DFT results

## PtYP (P6̄m2, no. 187)
PBEsol + spin-orbit coupling results
plasma energy ħω_p along a: 4.3 eV
c-axis plasma frequency: 4.3 eV